SiO$_2$/4H-SiC stack with (0001) and (000-1) interfaces, O atom (bonded to 1 H at 0.96 Å and 1 Si at 1.60 Å with an angle of 120°; 3.9 Å from the defect's centre; 3.4 Å into the amorphous SiO2 from the interface at the Si face (0001) of 4H-SiC) at interstitial H (charge -1; 4.7 Å into the amorphous SiO2 from the interface at the C face (000-1) of 4H-SiC) in a stack by HSE06 ΔSCF (remark: atoms' shifts narrowly missed their lab check; one small model of the interface) -> core-level O 1s binding-energy shift (relative to the same atom without the defect) -0.59 eV
Al2O3 on Al0.25Ga0.75N(0001), O atom (bonded to 3 Al at 1.79 to 2.02 Å; 2.0 Å from the defect's centre; 4.1 Å into the amorphous Al2O3 from the interface at the Ga face (0001) of Al0.25Ga0.75N) at an O vacancy (charge 0; 4.8 Å into the amorphous Al2O3 from the interface at the Ga face (0001) of Al0.25Ga0.75N) in a stack by HSE06 ΔSCF (remark: atoms' shifts narrowly missed their lab check; one small model of the interface; the glass has partly ordered; atoms move off their sites) -> core-level O 1s binding-energy shift (relative to the same atom without the defect) 0.68 eV